DFT results

| Formula | Space group | Case | Functional | Remark | Result | expt. |
|---|---|---|---|---|---|---|
| SnSiO4 | Cmmm | (010) surface, 9.7 Å film | DFT-PBEsol | - | VBM depth below vacuum 7.0 eV | - |
| hexagonal BaVSe<sub>3</sub> | - | - | DFT-PBE | - | enthalpy of formation -1.2 eV per atom | - |
| GdC2 | I4/mmm | (110) surface, 7.8 Å film | PET-OMat-S (machine-learned potential) | not the ground state | surface energy σ 0.5 J m⁻² | - |
| orthorhombic LaRhO<sub>3</sub> | - | (0 0 1) surface, 10.9 Å thick | DFT-PBEsol | doubtful: the gap is so narrow that the bands may be crossed or inverted | calculated lowest direct bandgap 0.264 eV | bulk LaRhO3 (Pnma): band gap 1.35 eV |
| HfZrGe<sub>2</sub>O<sub>8</sub> | No. 82 | - | DFT-PBE | doubtful: it includes the strain energy of another functional's geometry | enthalpy of formation -2.5 eV per atom | - |
| CaZn<sub>3</sub>O<sub>4</sub> | No. 38 | nitrogen replacing oxygen (next to 2 Ca and 2 Zn), 25% N substitution | SCAN | - | calculated largest eigenvalue gap in the neighborhood of the Fermi level 0.380 eV; calculated energy of the lowest unoccupied state relative to the highest occupied state 0.380 eV | - |
| Al<sub>3</sub>P<sub>2</sub>As | No. 119 | (1 0 0) surface, 7.9 Å thick | DFT-PBEsol | - | EA 4.4 eV | - |
| SiGe | No. 1 | - | MACE-MPA-0 (machine-learned potential) | - | volume 20 Å³/atom | - |
| GaN | - | (110) thin film, around 10 Å in thickness | HSE06@PBE | - | VBM depth below vacuum 6.6 eV | - |
| ZrGe<sub>2</sub>Si<sub>3</sub>O<sub>12</sub> | No. 1 | - | B3LYP | - | calculated band gap E<sub>g</sub> 6.6 eV | - |
| Cu2O | Pn-3m | Mn substituting for Cu, 1 in 16 | DFT-HSE06 | - | calculated largest eigenvalue gap in the neighborhood of the Fermi level 1.035 eV; calculated energy of the lowest unoccupied state relative to the highest occupied state 0.497 eV; net spin magnetisation per cell 4.003 Bohr magnetons; largest local magnetic moment (spin contribution) 4.051 Bohr magnetons | undoped Cu2O (Pn-3m): band gap 2.2 eV (direct) |
| PdAu<sub>2</sub>Cu<sub>5</sub> | No. 123 | - | PET-MAD-S 1.6 (machine-learned potential) | - | G<sub>Hill</sub> 50.39 GPa; aggregate Young's modulus Y (VRH) 134.9 GPa; second-order elastic constant C<sub>11</sub> 194.1 GPa; second-order elastic constant C<sub>12</sub> 108.7 GPa; second-order elastic constant C<sub>13</sub> 121.1 GPa; second-order elastic constant C<sub>33</sub> 164.5 GPa | - |
| In2Al2AsSb3 | Pmm2 | neutral As-on-Sb antisite (site 1 of 2), 32-atom cell | DFT-PBE | - | calculated energy of the lowest unoccupied state relative to the highest occupied state 0.029 eV | - |
| tetragonal HfO<sub>2</sub> | - | (1 0 0) surface, 7.1 Å thick | PBE0@PBE | - | VBM depth below vacuum 7.4 eV | - |
| ScGe<sub>2</sub>SbTe<sub>5</sub> | No. 156 | - | HSE03 | - | calculated largest eigenvalue gap in the neighborhood of the Fermi level 0.589 eV; calculated energy of the lowest unoccupied state relative to the highest occupied state 0.589 eV | - |
| ScBi2FeO6 | R3 | Al substituting for Fe, 1 in 4 | DFT-r2SCAN | not the ground state; doubtful: it includes the strain energy of another functional's geometry | substitution energy E<sub>sub</sub> -4.0 eV | - |